First-principles data

DFT (r2SCAN) gives KNaTa2O6 (Fm-3m) a calculated bandgap energy of 2.71 eV.
DFT (r2SCAN) gives MgTi4VC4N2 (P-3m1) a cell volume per atom of 9.8 Å³/atom.
DFT (r2SCAN) predicts that Pt7Cu2Zn11 (P4/mmm) has a theoretical density of 13.23 g/cm³, a decomposition energy ΔE_d (compound minus competing phases) of 27 meV atom⁻¹, a cohesive energy E_c of 3.67 eV per atom and a D(E_F) of 0.28 per eV per atom.
DFT (r2SCAN) gives LiFeIr2 (Fm-3m) a bulk modulus of 210 GPa.
DFT (r2SCAN) predicts that a (10-10)-oriented Hf2W3Al surface (P63/mmc) has a γ_surf of 2.89 J m⁻².
DFT (r2SCAN) predicts that BaMg2Sb2 (P-3m1) has an enthalpy of formation of -0.97 eV per atom.
hybrid DFT (HSE06) predicts that strontium orthosilicate (Sr2SiO4) (Pnma) has a calculated lowest direct bandgap of 5.28 eV.
DFT (r2SCAN) predicts that a (116)-oriented Pd5Pt4Bi surface (I4/mmm) has a workfunction of 4.98 eV.